Simulation summary

HISS predicts that a Si dangling bond (backed by three Si, a model of the Pb1 centre) with added Br near the interface of SiO2/Si(001) (0.7 Å into the Si from interface 2) (remark: one site in one model; the site was built around H, so may be tight; a lower structure may be missing; not checked against measurements) has a binding energy (positive if bound) relative to a free Br atom (charge 0 before and after) of 2.90 eV, a binding energy (positive if bound) relative to a free Br atom (Fermi level at the VBM of Si) of 2.90 eV, a binding energy (positive if bound) relative to a free Br atom (Fermi level at mid-gap of Si) of 2.90 eV and a binding energy (positive if bound) relative to a free Br atom (Fermi level at the CBM of Si) of 2.78 eV.

HISS gives a Si dangling bond (backed by two Ge and one Si) with added Br near the interface of HfO2/SiO2 on Si0.75Ge0.25(001) strained to Si (0.6 Å into the Si0.75Ge0.25 from interface 4, the lower (001) face of Si0.75Ge0.25 against SiO2) (remark: one site in one model; the site was built around H, so may be tight; a lower structure may be missing; not checked against measurements) a binding energy (positive if bound) relative to a free Br atom (charge 0 before and after) of 2.29 eV, a binding energy (positive if bound) relative to a free Br atom (Fermi level at the VBM of Si0.75Ge0.25) of 2.29 eV, a binding energy (positive if bound) relative to a free Br atom (Fermi level at mid-gap of Si0.75Ge0.25) of 2.29 eV and a binding energy (positive if bound) relative to a free Br atom (Fermi level at the CBM of Si0.75Ge0.25) of 1.92 eV.